Formula & Case & Theory & Remark & Result \\
\hline
2-atom Ta nanocluster on the clean (10-10) face of wurtzite-type ZnO & best structure found, including reacted configurations & rev-vdW-DF2 & the same calculation in r2SCAN+rVV10 missed its lab check; may include a change of the surface itself; it reacts with the surface, and a lower structure may well be missing & cluster binding energy per atom vs. separated adatoms on the surface (positive = bound) -0.11 eV \\
a 2-atom Mg cluster on TiN(111), with a full layer of NH in the places of the next N & lowest form found, unreacted with the surface & r2SCAN+rVV10 & this method missed its lab check; an idealized termination & cluster binding energy per atom vs. separated adatoms on the surface (positive = bound) 0.04 eV; adatom detachment energy (one atom, final state an isolated adatom) 0.08 eV; E$_f$/atom, referenced to the bulk metal 0.11 eV; E$_b$/n relative to isolated gas-phase atoms (positive = bound) 1.71 eV \\
3-atom Mg cluster on Si(100)-(2×1):H with one H on each dimer atom & most stable structure located, not reacted with the substrate & DFT-PBEsol & the same calculation in r2SCAN+rVV10 missed its lab check; the intact adatom is only metastable & cluster binding energy per atom vs. separated adatoms on the surface (positive = bound) 0.23 eV; adatom detachment energy (one atom, final state an isolated adatom) 0.37 eV \\
Pt_3/RuAl(110) (clean surface) & most stable structure located, not reacted with the substrate & r2SCAN+rVV10 & this method missed its lab check; the program warned about an electronic state; the slab's magnetism may be an artefact & cluster binding energy per atom vs. separated adatoms on the surface (positive = bound) 0.18 eV; adatom detachment energy (one atom, final state an isolated adatom) 0.56 eV; E$_f$/atom, referenced to the bulk metal 0.09 eV; E$_b$/n relative to isolated gas-phase atoms (positive = bound) 6.02 eV \\
a 6-atom Pt cluster on hydroxylated monoclinic HfO2(-111), with 2.3 terminal OH and 2.3 bridging OH per nm² & lowest form found, unreacted with the surface & rev-vdW-DF2 & the same calculation in r2SCAN+rVV10 missed its lab check; rests on an intact structure that is metastable against reacting with the surface & cluster binding energy per atom vs. separated adatoms on the surface (positive = bound) 0.48 eV; adatom detachment energy (one atom, final state an isolated adatom) 0.68 eV; E$_f$/atom, referenced to the bulk metal 1.67 eV; energy required to break up into separate 4- and 2-atom clusters on the surface 2.07 eV; energy required to break up into separate 3- and 3-atom clusters on the surface 1.63 eV \\
Ru_2/GaN(10-10) (clean surface) & most stable structure located, not reacted with the substrate & rev-vdW-DF2 & the same calculation in r2SCAN+rVV10 missed its lab check; the intact adatom is only metastable & cluster binding energy per atom vs. separated adatoms on the surface (positive = bound) 1.25 eV; adatom detachment energy (one atom, final state an isolated adatom) 2.49 eV \\
Mg_4/AlN(10-10) (clean surface) & most stable structure located, not reacted with the substrate & HSE06+D3(BJ)//r2SCAN+rVV10 & the same calculation in r2SCAN+rVV10 missed its lab check; a much lower form may have been missed; the flat form isn't level & cluster binding energy per atom vs. separated adatoms on the surface (positive = bound) 0.19 eV; E$_b$/n relative to isolated gas-phase atoms (positive = bound) 1.74 eV; energy required to break up into separate 2- and 2-atom clusters on the surface 0.81 eV \\
Ti_3/NiAl(110) (clean surface) & most stable structure located, not reacted with the substrate & RPBE & the same calculation in r2SCAN+rVV10 missed its lab check & cluster binding energy per atom vs. separated adatoms on the surface (positive = bound) 0.38 eV; adatom detachment energy (one atom, final state an isolated adatom) 0.88 eV; E$_f$/atom, referenced to the bulk metal 0.84 eV; E$_b$/n relative to isolated gas-phase atoms (positive = bound) 3.97 eV \\
supported Mo_5 cluster on bare hex-La$_2$O$_3$(0001) & most stable structure located, not reacted with the substrate & r2SCAN+rVV10 & this method missed its lab check & cluster binding energy per atom vs. separated adatoms on the surface (positive = bound) 2.54 eV; adatom detachment energy (one atom, final state an isolated adatom) 3.15 eV; E$_f$/atom, referenced to the bulk metal 2.64 eV; E$_b$/n relative to isolated gas-phase atoms (positive = bound) 3.35 eV; energy required to break up into separate 3- and 2-atom clusters on the surface 3.02 eV \\
Co2 supported on trimethylsilylated α-cristobalite SiO$_2$(101) with OSiMe3 and OH surface densities of 2.4 and 2.4 nm⁻², respectively & most stable structure located, not reacted with the substrate & DFT-PBEsol & the same calculation in r2SCAN+rVV10 missed its lab check; may include a change of the surface itself; an atom lies within the surface; rests on an intact structure that is metastable against reacting with the surface & cluster binding energy per atom vs. separated adatoms on the surface (positive = bound) 1.48 eV; adatom detachment energy (one atom, final state an isolated adatom) 2.96 eV \\
Sb_3/MgO(100) (clean surface) & most stable structure located, not reacted with the substrate & DFT-PBEsol & the same calculation in r2SCAN+rVV10 missed its lab check; the flat form isn't level & cluster binding energy per atom vs. separated adatoms on the surface (positive = bound) 1.60 eV; adatom detachment energy (one atom, final state an isolated adatom) 2.29 eV; E$_b$/n relative to isolated gas-phase atoms (positive = bound) 2.36 eV \\
Bi ad-cluster of 5 atoms on a freestanding MoS$_2$ sheet one layer thick, lacking one in 16 of its top S atoms & most stable structure located, not reacted with the substrate & r2SCAN+rVV10 & this method missed its lab check; each separated part has a vacancy of its own & cluster binding energy per atom vs. separated adatoms on the surface (positive = bound) -0.61 eV; adatom detachment energy (one atom, final state an isolated adatom) -0.41 eV; energy required to break up into separate 3- and 2-atom clusters on the surface 1.60 eV \\
a 3-atom Mn cluster on W(110), with half a layer of O in threefold hollows (2×1) & lowest form found, including any reaction with the surface & RPBE & the same calculation in r2SCAN+rVV10 missed its lab check; it reacts with the surface, and a lower structure may well be missing & cluster binding energy per atom vs. separated adatoms on the surface (positive = bound) 0.57 eV; E$_b$/n relative to isolated gas-phase atoms (positive = bound) 2.74 eV \\
2-atom Pd cluster on the clean buckled-dimer Ge(100)-p(2×2) surface & best structure found, including reacted configurations & rev-vdW-DF2 & the same calculation in r2SCAN+rVV10 missed its lab check; an atom lies within the surface; the lowest form lies wholly beneath the top layer; it reacts with the surface, and a lower structure may well be missing & cluster binding energy per atom vs. separated adatoms on the surface (positive = bound) -0.11 eV; E$_f$/atom, referenced to the bulk metal -0.01 eV; E$_b$/n relative to isolated gas-phase atoms (positive = bound) 4.03 eV \\
4-atom Nb cluster on H-terminated Ru(0001), H in fcc sites at full monolayer coverage & most stable structure located, not reacted with the substrate & RPBE & the same calculation in r2SCAN+rVV10 missed its lab check; a larger cell may hold a lower, longer shape; rests on an intact structure that is metastable against reacting with the surface & cluster binding energy per atom vs. separated adatoms on the surface (positive = bound) 0.22 eV; adatom detachment energy (one atom, final state an isolated adatom) 0.71 eV; E$_f$/atom, referenced to the bulk metal 1.41 eV; E$_b$/n relative to isolated gas-phase atoms (positive = bound) 4.98 eV; energy required to break up into separate 2- and 2-atom clusters on the surface 1.62 eV \\
Ni_n cluster (n = 2) adsorbed on a 1T-phase PtSe$_2$ monolayer & most stable structure located, not reacted with the substrate & HSE06+D3(BJ)//r2SCAN+rVV10 & the same calculation in r2SCAN+rVV10 missed its lab check; rests on an intact structure that is metastable against reacting with the surface & cluster binding energy per atom vs. separated adatoms on the surface (positive = bound) 0.27 eV; adatom detachment energy (one atom, final state an isolated adatom) 0.53 eV; E$_b$/n relative to isolated gas-phase atoms (positive = bound) 1.89 eV \\